Compound & Space group & Method & Volume [Å³/atom] \\
\hline
Hf$_4$BO$_3$ & Pm$\bar{3}$m, No. 221 & GGA-PBEsol & 11.9 \\